First-principles data

Formula, Symmetry, Case, Method, Remark, Result
tetragonal ZnPt2Fe, #123, (001) in-plane biaxial strain of -1.2%, BLYP, -, density of states within about 0.2 eV of the Fermi level 0.472 states/eV per atom; mean Fermi velocity 5.806 10⁵ m/s; spin polarisation near the Fermi level -38.74 %; largest spin moment on one atom 2.977 μB
monoclinic Pt2SnNbS8, #12, -, rVV10, -, energy of formation -0.6 eV/atom
trirutile Cr2TeO6, -, magnetic moments reversed on every other (100) plane, MS2, -, net moment 0.0 μB/atom
rhombohedral La4AsSe3, #166, -, PET-OMat-S (machine-learned potential), -, volume 29 Å³/atom
tetragonal Ni2CoRu5, #139, -, r2SCAN+SOC, -, "density of states within about 0.2 eV of the Fermi level 1.074 states/eV per atom; largest spin moment on one atom 1.723 μB; largest orbital moment on one atom, in size 0.071 μB"
V4RhPt, F-43m, +3.6% biaxial strain in the (001) plane, revTPSS, -, density of states within about 0.2 eV of the Fermi level 0.908 states/eV per atom
tetragonal Al5Ni3RhRu, #99, -, r²SCAN, -, density of states within about 0.2 eV of the Fermi level 0.433 states/eV per atom
tetragonal PtPdLa2Ge2N2, #115, -, HSE06, -, theoretical band gap 0.0 eV
tetragonal MnSrP2, #139, at 1.5 GPa, WC, -, theoretical band gap 0.0 eV
rhombohedral InMoMg2O6, #146, (0001) in-plane biaxial strain of +2%, r²SCAN, -, strain normal to the (0001) plane -1.605 %
B13P2, R-3m, -, PBEsol, -, volume 9 Å³/atom
triclinic ZnCu2Br2I2, #1, -, r²SCAN, -, theoretical smallest direct gap 1.835 eV
hexagonal AgLiC2, #187, (0001) in-plane biaxial strain of +3%, HSE06, -, mean electron mass 0.37 m_e
monoclinic CHN5O3, #9, -0.8% uniaxial deformation along [001], r2SCAN+D3(BJ), doubtful, mean electron mass 8.36 m_e
tetragonal Fe5Ta4Ti, #123, -, optB88-vdW, -, net moment 0.3 μB/atom
cubic Pd3Ir, #221, fixed IrRh3 cell, PBEsol, doubtful, density of states within about 0.2 eV of the Fermi level 1.271 states/eV per atom; mean Fermi velocity 3.435 10⁵ m/s
rhombohedral Sn2Mg3S2Te3, #160, -, B1WC, -, theoretical smallest direct gap 1.148 eV
tetragonal Rh2MnGe4, #123, -, LDA, doubtful: it includes the strain energy of another functional's geometry, energy of formation -0.2 eV/atom
orthorhombic Al6CuNi2, #71, -, MACE-MPA-0 (machine-learned potential), -, shear modulus (Hill average) 50.16 GPa; Young's modulus (Hill average) 129.6 GPa; Poisson's ratio (Hill average) 0.292; longitudinal speed of sound in a polycrystal 6.464 km/s; transverse speed of sound in a polycrystal 3.504 km/s; elastic Debye temperature 467.1 K
trigonal TeAs2, #164, +1.5% uniaxial deformation along [1-100], r2SCAN0, doubtful, theoretical band gap 0.3 eV
trigonal SnPb5S3Te3, #156, "+2.4% uniaxial deformation along [0001], cell otherwise fixed", PBEsol, doubtful: the gap is so narrow that the bands may be inverted, mean electron mass 0.15 m_e
monoclinic GaIn3As3Sb, #8, -, PET-MAD-S 1.6+D3(BJ) (machine-learned potential), -, energy of formation -0.3 eV/atom
Cd4Sb2Te, I4/mmm, -, PBEsol, -, volume 31 Å³/atom
α-arsenic(III) telluride, #12, +3% uniaxial deformation along [001], r2SCAN+D3(BJ), -, longest distance from As to its first shell of neighbours 3.007 Å; mean transverse strain -0.515 %